First-principles data

compound & space group & theory & result \\
\hline
KIn₂Sb₂ & C2/m & r²SCAN+rVV10 & width of the energy window where the principal components of Re ε differ in sign 0.68 eV; CIELAB chroma C*_ab 8; L* value 67.9; CIELAB a* -1; b* value -8; lowest plasma energy E_p over electric-field directions 0.31 eV \\
AuGaSe2 & Cc & HSE06 with spin-orbit coupling & HSE06 spin splitting at the conduction band minimum 42 meV; E_g (HSE06+SOC) 1.59 eV; single-axis spin fraction at the valence band edge in HSE06 66 %; valence-band-edge spin splitting calculated with HSE06 6 meV; HSE06 k-linear spin-splitting coefficient at the VBM 0.20 eV Å; E_g^dir − E_g (HSE06+SOC) 0.34 eV \\
Zn₂GeSe₄ & I4̄ & hybrid DFT (HSE06) & atomic volume 24 Å³ per atom \\
chalcopyrite MgSnP₂ & - & AMSET without the carriers' screening of phonons (r²SCAN's bands fitted to HSE06's, with spin-orbit coupling) & electron mobility at 900 K (AMSET) 67 cm²/Vs; peak n-type thermoelectric power factor S²σ at 900 K from AMSET 38.1 μW/(cm K²); S (AMSET, n_e = 10¹⁹ cm⁻³, T = 900 K) -354 μV K⁻¹; peak n-type ZT at 900 K with an assumed lattice thermal conductivity 0.99; AMSET electron mobility along the second-best axis at 900 K 67 cm²/Vs; intrinsic electron–polar-phonon scattering rate at 900 K 72.9 per ps \\
Zn₃InAlO₆ & R3m & DFT (r2SCAN) & r²SCAN minimum phonon wavenumber (q = 0 optical modes and cell-doubling modes) 32 cm-1 \\
Hg₂Mo₂O₇ (101̄) & P1̄ & DFT (r2SCAN) & E_vac − E_VBM 7.5 eV \\
AgCd₂GaSe₂S₂ & Cm & AMSET without the carriers' screening of phonons (r²SCAN's bands fitted to HSE06's, with spin-orbit coupling) & electron mobility at 600 K (AMSET) 80 cm²/Vs; peak n-type thermoelectric power factor S²σ at 600 K from AMSET 3.8 μW/(cm K²); S (AMSET, n_e = 10¹⁹ cm⁻³, T = 600 K) -186 μV K⁻¹; peak n-type ZT at 600 K with an assumed lattice thermal conductivity 0.19; AMSET electron mobility along the second-best axis at 600 K 76 cm²/Vs; intrinsic electron–polar-phonon scattering rate at 600 K 103.0 per ps \\
kesterite Ag2ZnGeS4 & I-4 & DFT (r2SCAN) & lattice thermal conductivity along the most conductive direction at room temperature (BTE, r2SCAN) 0.77 W/m-K \\